Calculated properties

compound	system	theory	bond distance between the ruthenium centre and the ligand's amine N atom [Å]	shortest bond distance between ruthenium and an aqua ligand [Å]	longest Ru–water bond distance [Å]
[Ru(NH<sub>2</sub>OH)(H<sub>2</sub>O)<sub>5</sub>]²⁺ in aqueous solution	octahedral, singlet, ligand bound by 1 amine N, protonated at O on N; ligand, in any protonation state: hydroxylamine	B3LYP-D4/C-PCM with no outer waters	2.054	2.135	2.178